Simulation summary

tetragonal CaPbRu$_2$O$_6$ (space group I-42m) was studied in DFT-PBE, where its average DOS within approximately ±0.2 eV of the Fermi level equals 0.569 states/eV per atom, its electron spin polarization in an energy window around E$_F$ equals -39.00 % and its highest spin moment of any atom equals 1.186 Bohr magnetons.
Within GFN1-xTB (tight binding), WPtS4 (space group R3m) (remark: doubtful: it relaxed to a cell whose proportions differ from the given one's by over 8%) is found to have an average DOS within approximately ±0.2 eV of the Fermi level of 0.562 states/eV per atom.
Within DFT-r2SCAN, orthorhombic HfNiSi$_2$ (space group Pmn2$_1$) is found to have an average DOS within approximately ±0.2 eV of the Fermi level of 0.271 states/eV per atom.
monoclinic In$_3$Al$_5$ (space group P2/m) was studied in DFT-r2SCAN (remark: doubtful: the cells may differ in a second way, such as a distortion that only some of them made, so their differences needn't come from the stated change), where its average DOS within approximately ±0.2 eV of the Fermi level equals 0.365 states/eV per atom.
Within DFT-PBEsol, Au2Sb (space group Fd-3m) is found to have an average DOS within approximately ±0.2 eV of the Fermi level of 0.271 states/eV per atom.
Within vdW-DF-C09, rhombohedral Sn$_5$C$_4$Ge (space group R3m) is found to have an average DOS within approximately ±0.2 eV of the Fermi level of 0.154 states/eV per atom.
A sheet of CoFePBr was studied in DFT (LDA), where its average DOS within approximately ±0.2 eV of the Fermi level equals 0.650 states/eV per atom.
Within DFT (LDA), Mo is found to have an average DOS within approximately ±0.2 eV of the Fermi level of 0.630 states/eV per atom and a mean Fermi velocity ⟨v$_F$⟩ of 8.034 10⁵ m/s.
LiNiSn2 (space group P-3m1) was studied in DFT (LDA), where its average DOS within approximately ±0.2 eV of the Fermi level equals 0.460 states/eV per atom and its mean Fermi velocity ⟨v$_F$⟩ equals 7.046 10⁵ m/s.
hexagonal VMo$_2$CrN$_4$ (space group P-6m2) was studied in WC, where its average DOS within approximately ±0.2 eV of the Fermi level equals 0.463 states/eV per atom.
rhombohedral WMo$_3$ (space group R-3m) was studied in DFT-PBEsol, where its average DOS within approximately ±0.2 eV of the Fermi level equals 0.573 states/eV per atom, its mean Fermi velocity ⟨v$_F$⟩ equals 7.631 10⁵ m/s, its polarization-averaged intraband plasma energy equals 8.301 eV, its bare in-plane plasma frequency ω$_p$,ab equals 8.283 eV, its Drude plasma energy ħω_p along the c axis equals 8.337 eV and its ⟨ρλ⟩ (orientational average) equals 6.554 10⁻¹⁶ Ω m².
Within DFT-PBE, In4PAsSb2 (space group R3m) (-0.5% biaxial strain in the (0001) plane) (remark: doubtful) is found to have an average DOS within approximately ±0.2 eV of the Fermi level of 0.051 states/eV per atom.
hexagonal Sc$_2$TlP$_3$ (space group P-6m2) was studied in WC, where its average DOS within approximately ±0.2 eV of the Fermi level equals 0.307 states/eV per atom.
Within DFT (LDA), rhombohedral WNbCSi (space group R3m) is found to have an average DOS within approximately ±0.2 eV of the Fermi level of 0.793 states/eV per atom and a mean Fermi velocity ⟨v$_F$⟩ of 3.907 10⁵ m/s.
orthorhombic MnRuPtPd (space group Pmmm) was studied in DFT-PBE (remark: not the ground state), where its average DOS within approximately ±0.2 eV of the Fermi level equals 1.113 states/eV per atom, its mean Fermi velocity ⟨v$_F$⟩ equals 3.307 10⁵ m/s, its electron spin polarization in an energy window around E$_F$ equals 31.39 % and its highest spin moment of any atom equals 3.226 Bohr magnetons.
Within DFT-PBEsol, tetragonal TiNbO$_4$ (space group I-4m2) is found to have an average DOS within approximately ±0.2 eV of the Fermi level of 0.612 states/eV per atom, an electron spin polarization in an energy window around E$_F$ of 67.88 % and a highest spin moment of any atom of 0.344 Bohr magnetons.
rhombohedral NiAg (space group R-3m) (on the lattice of NiCu) was studied in DFT-PBEsol, where its average DOS within approximately ±0.2 eV of the Fermi level equals 0.752 states/eV per atom, its mean Fermi velocity ⟨v$_F$⟩ equals 3.921 10⁵ m/s and its highest spin moment of any atom equals 0.000 Bohr magnetons.
monoclinic Pt$_3$NiGeSi$_3$ (space group Pm) (+0.8% biaxial strain in the (001) plane) was studied in DFT-PBE, where its average DOS within approximately ±0.2 eV of the Fermi level equals 0.287 states/eV per atom, its strain energy per atom equals 1.279 meV atom⁻¹ and its mean biaxial stress (tension positive) equals 1.808 GPa.
hexagonal Ir$_2$GaSn (space group P-6m2) was studied in DFT-PBEsol (remark: doubtful), where its average DOS within approximately ±0.2 eV of the Fermi level equals 0.352 states/eV per atom.
hexagonal ZrRuSi (space group P-62m) (+6.75% shear strain between [1-100] and [11-20]) was studied in WC, where its average DOS within approximately ±0.2 eV of the Fermi level equals 0.458 states/eV per atom.
tetragonal Sc$_2$MnAlO$_6$ (space group P4/mmm) (at 8 GPa) was studied in DFT-r2SCAN, where its average DOS within approximately ±0.2 eV of the Fermi level equals 0.255 states/eV per atom, its electron spin polarization in an energy window around E$_F$ equals -34.11 % and its highest spin moment of any atom equals 2.479 Bohr magnetons.
MnCo (space group Pm-3m) (-3% biaxial strain in the (111) plane) was studied in DFT-PBEsol, where its average DOS within approximately ±0.2 eV of the Fermi level equals 0.913 states/eV per atom, its mean Fermi velocity ⟨v$_F$⟩ equals 3.006 10⁵ m/s, its electron spin polarization in an energy window around E$_F$ equals 78.92 %, its highest spin moment of any atom equals 2.665 Bohr magnetons, its strain energy per atom equals 30.11 meV atom⁻¹ and its mean biaxial stress (tension positive) equals -15.03 GPa.
Within DFT-PBEsol, tetragonal Cu$_2$CrSnS$_4$ (space group I-42m) is found to have an average DOS within approximately ±0.2 eV of the Fermi level of 0.393 states/eV per atom, an electron spin polarization in an energy window around E$_F$ of 72.51 % and a highest spin moment of any atom of 2.155 Bohr magnetons.
Within DFT-r2SCAN, tetragonal LaAgSb$_2$ (space group P4/nmm) (-1.2% biaxial strain in the (100) plane) (remark: doubtful) is found to have an average DOS within approximately ±0.2 eV of the Fermi level of 0.214 states/eV per atom.
trigonal Sn$_2$VSe$_3$Te$_3$ (space group P3m1) was studied in optB88-vdW, where its average DOS within approximately ±0.2 eV of the Fermi level equals 0.718 states/eV per atom, its electron spin polarization in an energy window around E$_F$ equals 40.97 % and its highest spin moment of any atom equals 1.562 Bohr magnetons.
full-Heusler TiNi$_2$In (+1.5% biaxial strain in the (001) plane) was studied in optB86b-vdW, where its average DOS within approximately ±0.2 eV of the Fermi level equals 0.893 states/eV per atom and its mean Fermi velocity ⟨v$_F$⟩ equals 2.717 10⁵ m/s.
Within DFT-PBEsol, ZrCo2 (space group Fd-3m) is found to have an average DOS within approximately ±0.2 eV of the Fermi level of 1.224 states/eV per atom.
hexagonal Pb$_2$CGe (space group P-6m2) was studied in DFT (LDA), where its average DOS within approximately ±0.2 eV of the Fermi level equals 0.840 states/eV per atom.
Within DFT-PBEsol, rhombohedral Zr$_3$Mo$_2$N$_5$ (space group R-3m) is found to have an average DOS within approximately ±0.2 eV of the Fermi level of 0.491 states/eV per atom.
trigonal Sn$_2$Sb$_2$O$_5$ (space group P-3m1) (on the lattice of Ge2Sb2O5) was studied in rev-vdW-DF2, where its average DOS within approximately ±0.2 eV of the Fermi level equals 0.119 states/eV per atom.
Within PW91, cubic V$_3$Si is found to have an average DOS within approximately ±0.2 eV of the Fermi level of 1.544 states/eV per atom.
Within PW91, hexagonal ZnTe (space group P6$_3$/mmc) is found to have an average DOS within approximately ±0.2 eV of the Fermi level of 0.265 states/eV per atom and a mean Fermi velocity ⟨v$_F$⟩ of 5.485 10⁵ m/s.